Q: What does r²SCAN give for Zr₂AlSi in Pmmn?
A: The abs. cross section per particle volume (small sphere in water, 400–700 nm) is 14 μm²/μm³ and the abs. cross section per particle volume (small sphere in water, 700–1350 nm) is 6.0 μm²/μm³.

Q: What does r²SCAN give for Sr₂CaPd₂ in Immm?
A: The single-crystal elastic constant C11 is 68.0 GPa, the single-crystal elastic constant C12 is 36.5 GPa, the single-crystal elastic constant C13 is 29.6 GPa, the single-crystal elastic constant C22 is 63.5 GPa, the single-crystal elastic constant C23 is 10.9 GPa and the single-crystal elastic constant C33 is 39.8 GPa.

Q: What does r²SCAN give for Gd4Zr3O12 in P-1?
A: The single-crystal elastic constant C45 is 3.4 GPa, the single-crystal elastic constant C46 is 1.9 GPa and the single-crystal elastic constant C56 is 7.0 GPa.

Q: What does r²SCAN give for Ca₄Y₃S₈ in C2/m?
A: The cell volume per atom is 23 A^3/atom.